{"compound": "CuSnSeS2", "space_group": "#12", "method": "rVV10", "density of states within about 0.2 eV of the Fermi level [states/eV per atom]": 0.431, "shear modulus (Hill average) [GPa]": 15.48, "Young's modulus (Hill average) [GPa]": 40.04, "Poisson's ratio (Hill average)": 0.293}
{"compound": "MgHfRuRh", "space_group": "#216", "method": "PBEsol", "density of states within about 0.2 eV of the Fermi level [states/eV per atom]": 0.563, "mean Fermi velocity [10⁵ m/s]": 5.444, "shear modulus (Hill average) [GPa]": 80.91, "Young's modulus (Hill average) [GPa]": 210.1, "elastic constant C11 [GPa]": 282.7, "elastic constant C12 [GPa]": 119.0}
{"compound": "Ag2Si", "space_group": "#129", "method": "vdW-DF2", "density of states within about 0.2 eV of the Fermi level [states/eV per atom]": 0.424}
{"compound": "TiNbAu", "space_group": "#129", "system": "at 8 GPa", "method": "HSE06", "density of states within about 0.2 eV of the Fermi level [states/eV per atom]": 0.686}